DFT results

* BiSb3Se6 [Pm]: PET-OMAD-S+D3(BJ) (machine-learned potential) (remark: without LO-TO splitting) highest Γ-point phonon frequency 201 cm^-1
* SnSiO4 [I-4], -1.2% uniaxial strain along [100]: N12 strain-induced change in total energy 0.585 meV per atom, applied uniaxial stress (σ > 0 for tension) -0.479 GPa
* MnPd2Ga [Fm-3m]: optPBE-vdW (remark: without LO-TO splitting) highest Γ-point phonon frequency 200 cm^-1
* Ni7Ge [Fm-3m], (001) in-plane biaxial strain of +3.6%: HSE12 magnetization M 0.80 μ_B/atom
* CuCd2AlS4 [I-4]: TASK directional harmonic mean hole mass ⟨1/m_h*⟩⁻¹ 0.973 m₀
* Sc2Hf2BiSb [I4mm]: HSE ΔE_f -0.61 eV per atom
* D022 HfAl3: HSE atomic volume 17.2 Å^3/atom
* Ca4SrO5 [I4/m]: rigid-ion Morse (force field) atomic volume 14.3 Å^3/atom
* half-Heusler HfPtGe, 15 GPa: GGA-PBEsol calculated smallest direct gap 2.053 eV
* Ti2BiSbAs2 [Cm]: PET-MAD-S 1.6 (machine-learned potential) maximum zone-centre phonon frequency ω_max of the modelled cell 279.6 cm^-1, energy relative to the composition-weighted average of Ti2BiSb3 and Ti2BiAs3 in their Fmm2 forms 16.93 meV per atom
* BaTe [Pm-3m], -1.5% biaxial strain in the (001) plane: GGA-PBEsol (remark: doubtful) direction-averaged optical dielectric constant 9.770, zero-frequency electronic refractive index (directional average) 3.126; vs lab value: unstrained BaTe (cubic, Fm-3m): refractive index = 2.44 (at 589 nm, 298 K); unstrained BaTe (rock-salt, Fm-3m): electronic permittivity = 5.3
* WReSSe3 [Pmn21]: rVV10 atomic volume 20.5 Å^3/atom